{"compound": "HfN", "space_group": "P63/mmc", "system": "(10-10) surface, 8.1 Å film", "method": "DFT-HSE06", "remark": "doubtful", "density of electronic states g(E) within roughly 0.2 eV on either side of the Fermi level [states/eV per atom]": 0.256}
{"compound": "Hf2TaSe6", "system": "neutral vacancy on the Se sublattice (next to 3 Hf) in a sheet, 27-atom cell", "method": "DFT-r2SCAN", "out-of-plane distance between the outermost atoms [Å]": 3.441, "average outward relaxation of the first-neighbor shell around the defect [Å]": 0.394, "maximum displacement of a host atom from its unrelaxed position [Å]": 0.498}
{"compound": "hexagonal TaAs (tantalum arsenide)", "space_group": "No. 194", "system": "(10-10) surface plane, 11.6 Å film", "method": "DFT-r2SCAN", "average distance from each atom to its closest neighbor [Å]": 2.566, "slab thickness d between the centres of the outermost atoms [Å]": 10.94, "closest atom–atom distance [Å]": 2.488}
{"compound": "tetragonal Zr3TiN4", "space_group": "No. 139", "method": "MS1", "density of electronic states g(E) within roughly 0.4 eV on either side of the Fermi level [states/eV per atom]": 0.391}
{"compound": "hexagonal Nb3NiSe6", "space_group": "No. 182", "system": "Ni-site Co, 1 in 4", "method": "HISS", "remark": "not the ground state", "net spin magnetization integrated over the cell [Bohr magnetons]": 8.576, "maximum local spin moment [Bohr magnetons]": 2.503}
{"compound": "hexagonal La6AlTe2", "space_group": "No. 189", "system": "(10-10) surface plane, 7.5 Å film", "method": "DFT-PBEsol", "density of electronic states g(E) within roughly 0.2 eV on either side of the Fermi level [states/eV per atom]": 1.522}
{"compound": "trigonal SrRh2O6", "space_group": "No. 162", "method": "DFT (LDA)", "total magnetic moment per atom [μ_B/atom]": 0.0}
{"compound": "rhombohedral Ag2CuAl2", "space_group": "No. 166", "system": "(0001) surface plane, 10.7 Å film", "method": "DFT-HSE06", "calculated VBM–CBM gap [eV]": 0.0}
{"compound": "monoclinic Hf3ZrO8", "space_group": "No. 12", "system": "neutral vacancy on the O sublattice (site 3 of 3), 36-atom cell, from the pure elements", "method": "BEEF-vdW", "remark": "doubtful: it includes the strain energy of another functional's geometry", "E_f [eV]": 6.9}
{"compound": "trigonal Sr3PdSn3Bi2", "space_group": "No. 157", "system": "neutral Sn-on-Bi antisite, 27-atom cell, from the pure elements", "method": "DFT (LDA)", "remark": "doubtful: it includes the strain energy of another functional's geometry", "E_f [eV]": 0.3}
{"compound": "HfVS2Se2", "system": "two-dimensional crystal", "method": "DFT-HSE06", "E_vac − E_F [eV]": 5.9}
{"compound": "D019 MoCo3", "space_group": "No. 194", "system": "Co-site Nb, 1 in 18", "method": "r2SCAN+rVV10", "density of electronic states g(E) within roughly 0.4 eV on either side of the Fermi level [states/eV per atom]": 0.786, "near-E_F spin polarization [%]": -2.24, "net spin magnetization integrated over the cell [Bohr magnetons]": 11.83, "maximum local spin moment [Bohr magnetons]": 1.099}
{"compound": "monoclinic Ru4Co5Ir3", "space_group": "No. 5", "method": "DFT-PBEsol", "cell volume per atom [Å³ per atom]": 12}
{"compound": "tetragonal TaPd2Cu", "space_group": "No. 123", "method": "EAM (force field)", "cell volume per atom [Å³ per atom]": 15}
{"compound": "Mg15PdC8", "space_group": "F-43m", "method": "MS1", "remark": "doubtful: the moment doesn't fit the electron count, so bands are partly filled on this k-mesh", "maximum local spin moment [Bohr magnetons]": 0.414}
{"compound": "tetragonal MnNi14Sn", "space_group": "No. 123", "system": "neutral vacancy on the Ni sublattice (site 2 of 5), 32-atom cell", "method": "SOGGA", "density of electronic states g(E) within roughly 0.4 eV on either side of the Fermi level [states/eV per atom]": 1.338, "near-E_F spin polarization [%]": -38.80, "net spin magnetization integrated over the cell [Bohr magnetons]": 19.14, "maximum local spin moment [Bohr magnetons]": 3.232}